Calculated properties

MgPd3Cu2 (P-3m1), (10-10) surface, 14.7 Å film by r2SCAN+SOC -> work function Φ 4.6 eV